{"compound": "PtPdTe3S", "system": "gold at the platinum position (AuPt) in a sheet, 1 in every 4 substituted", "method": "DFT-LDA", "electronic density of states near the Fermi level (within about 0.4 eV) [states/eV per atom]": 0.475}
{"compound": "beryllium mercury zinc telluride (BeHg3Zn2Te6)", "space_group": "#8", "system": "neutral zinc vacancy (VZn) (site 1 of 2), 36-atom supercell, referenced to the pure elements", "method": "DFT (PBEsol)", "E_f [eV]": 1.70}
{"compound": "Y2Pd2Cu3 intermetallic", "space_group": "#12", "system": "(100) surface, t_film = 8.9 Å", "method": "DFT (PBEsol)", "surface formation energy [J/m²]": 1.38}
{"compound": "yttrium platinum silicide (YPt2Si)", "space_group": "#62", "system": "(100) surface, t_film = 7.3 Å", "method": "v2-sregTM", "work function Φ [eV]": 4.86}
{"compound": "tantalum tungsten nitride (TaW2N3)", "space_group": "#156", "system": "neutral tungsten vacancy (VW) (site 1 of 4), 48-atom supercell, referenced to the pure elements", "method": "HSE06 hybrid DFT", "remark": "doubtful: it includes the strain energy of another functional's geometry", "E_f [eV]": -0.34}
{"compound": "Ni2SeS3", "space_group": "#164", "system": "atomically thin sheet, 1L", "method": "HISS", "theoretical band gap E_g [eV]": 0.94}
{"compound": "LaSc2Ga4", "space_group": "Immm", "system": "(001) surface, 8.8 Å film", "method": "DFT (PBEsol)", "surface formation energy [J/m²]": 1.01}
{"compound": "thortveitite-type Sc2Ge2O7", "system": "palladium at the germanium position (PdGe), 1 in every 6 substituted", "method": "HSEsol", "theoretical width of the largest electronic gap close to E_F [eV]": 2.130, "theoretical highest occupied to lowest unoccupied eigenvalue gap [eV]": 2.130}
{"compound": "Al4As3Sb", "space_group": "Amm2", "system": "Sn substituting for Sb, 1 in 4", "method": "SCAN+rVV10", "remark": "doubtful: it includes the strain energy of another functional's geometry", "energy of substitution [eV]": 1.21}
{"compound": "magnesium indium selenide (MgIn2Se4)", "space_group": "#82", "system": "tellurium at the selenium position (TeSe), 1 in every 20 substituted", "method": "HSE06 hybrid DFT", "remark": "doubtful: it includes the strain energy of another functional's geometry", "energy of substitution [eV]": 0.54}
{"compound": "ilmenite CdSnO3", "space_group": "R-3", "system": "Be substituting for Sn, 1 in 8", "method": "r2SCAN+D3(BJ)-ATM", "energy of substitution [eV]": 3.46}
{"compound": "SrRhZn intermetallic", "space_group": "#129", "system": "(100) surface, t_film = 9.0 Å", "method": "HSE06 hybrid DFT", "work function Φ [eV]": 2.93}
{"compound": "Nb2Co7", "space_group": "C2/m", "method": "HSE06 hybrid DFT", "remark": "doubtful: it includes the strain energy of another functional's geometry", "formation energy from the elements [eV atom⁻¹]": -0.01}
{"compound": "CrOCl", "system": "nitrogen at the oxygen position (NO) in a sheet, doped with 25% nitrogen", "method": "DFT (PBEsol)", "remark": "doubtful", "work function Φ [eV]": 6.02}
{"compound": "NiO2F", "space_group": "#20", "system": "neutral native oxygen interstitial (O(i)), 32-atom supercell, referenced to the pure elements", "method": "DFT (PBEsol)", "remark": "doubtful: the cells may be in different spin or electronic states, so their differences needn't come from the stated change", "E_f [eV]": 2.02}
{"compound": "Zr4PdAg", "space_group": "P4/mmm", "system": "neutral Zr vacancy (13-fold site), 24-atom cell", "method": "optB88-vdW", "electronic density of states near the Fermi level (within about 0.4 eV) [states/eV per atom]": 0.806}
{"compound": "SrCa2Zn2 intermetallic", "space_group": "#127", "system": "magnesium at the zinc position (MgZn), 1 in every 12 substituted", "method": "BEEF-vdW", "electronic density of states near the Fermi level (within about 0.4 eV) [states/eV per atom]": 0.835}
{"compound": "SiGeC3", "space_group": "#8", "method": "GFN1-xTB (tight binding)", "m_e* [mₑ]": 0.46}
{"compound": "NiAs-type ScTe(11-20) surface", "space_group": "#194", "system": "t_film = 6.1 Å", "method": "HSE06 hybrid DFT", "work function Φ [eV]": 3.20}
{"compound": "GaSb", "space_group": "I-4m2", "system": "(100) surface, 10.9 Å film", "method": "HSEsol", "electronic density of states near the Fermi level (within about 0.2 eV) [states/eV per atom]": 0.280}
{"compound": "Mg2TeS", "space_group": "#8", "method": "LAK", "enthalpy of mixing ΔH_mix from the P63mc end members MgTe and MgS [meV per atom]": 69.46}
{"compound": "strontium ruthenium iron oxide (Sr4RuFe3O12)", "space_group": "#123", "system": "neutral ruthenium antisite on the iron site (RuFe) (site 1 of 3), 40-atom supercell, referenced to the pure elements", "method": "HSE06 hybrid DFT", "remark": "doubtful: it includes the strain energy of another functional's geometry", "E_f [eV]": -1.07}
{"compound": "CaLa2Zn intermetallic", "space_group": "#99", "system": "(110) surface, t_film = 10.3 Å", "method": "r2SCAN+SOC", "surface formation energy [J/m²]": 0.69}
{"compound": "NbMn8Ru3 intermetallic", "space_group": "#156", "system": "neutral ruthenium antisite on the manganese site (RuMn) (site 2 of 4), periodic cell with 36 atoms", "method": "HSEsol", "electronic density of states near the Fermi level (within about 0.4 eV) [states/eV per atom]": 0.737}
{"compound": "rock-salt HfN", "space_group": "#225", "method": "BLYP", "electronic density of states near the Fermi level (within about 0.4 eV) [states/eV per atom]": 0.291}
{"compound": "lithium bromide (LiBr)", "system": "(11-20) surface slab, ≈8 Å thick, Br → I substitution at the outermost Br sites", "method": "DFT (PBEsol)", "average distance from each atom to its closest neighbor [Å]": 2.541, "thickness between the outermost atoms [Å]": 7.008, "separation between a replacement atom and the closest atom in the rest of the thin film [Å]": 2.676}
{"compound": "La2Ru2Al intermetallic", "space_group": "#71", "system": "(100) surface, t_film = 8.0 Å", "method": "rev-vdW-DF2", "electronic density of states near the Fermi level (within about 0.2 eV) [states/eV per atom]": 0.690}
{"compound": "magnesium gallium nitride (Mg4Ga2N)", "space_group": "#141", "system": "(110) surface, t_film = 4.5 Å", "method": "HSE12", "remark": "doubtful", "electronic density of states near the Fermi level (within about 0.2 eV) [states/eV per atom]": 0.115}
{"compound": "NbMnIrAl intermetallic", "space_group": "#216", "method": "DFT (PBEsol)", "lowest zone-center optical phonon frequency (negative if imaginary) [cm^-1]": 198.1}
{"compound": "titanium vanadium oxide (Ti2VO4)", "space_group": "#43", "system": "(100) surface, t_film = 4.7 Å", "method": "DFT (PBEsol)", "electronic density of states near the Fermi level (within about 0.2 eV) [states/eV per atom]": 0.403, "maximum atom-resolved spin moment [μB]": 0.000}
{"compound": "SnSi7C2Ge6", "space_group": "#44", "system": "neutral tin antisite on the silicon site (SnSi) (next to 4 Ge), periodic cell with 32 atoms", "method": "r2SCAN meta-GGA", "mean outward displacement of first-shell atoms from the defect site [Å]": 0.182, "maximum host-atom displacement [Å]": 0.203}
{"compound": "IrNi7GeSi7", "space_group": "Pm", "method": "r2SCAN meta-GGA", "electronic density of states near the Fermi level (within about 0.4 eV) [states/eV per atom]": 0.266}